{"compound": "trigonal AlGeSe", "space_group": "P-3m1, #164", "method": "G0W0 with spin-orbit coupling", "calculated band gap [eV]": 1.34}